DFT results

Ta₄NiRh (space group I422, no. 97) was studied in r2SCAN meta-GGA, where its 5d-projected local density of states at the Fermi level per eV per tantalum atom equals 0.82, its 3d-projected local density of states at the Fermi level per eV per nickel atom equals 0.34 and its 4d-projected local density of states at the Fermi level per eV per rhodium atom equals 0.24.